Computed values

Task: estimate the r2SCAN meta-GGA result for O vacancy decorated with 2 H atoms near the (001) interface of monoclinic HfO$_{2}$ on amorphous SiO$_{2}$ (interface 1, 0.2 Å deep in the monoclinic HfO$_{2}$) (remark: one site in one model; a metastable level in HSE06; a nearby site is lower; a lower state of another sort isn't counted; includes a wider rearrangement of the stack; the same calculation in HSE06 missed its lab check).
Answer: transition level above valence band of monoclinic HfO2 (+2/+1) 3.73 eV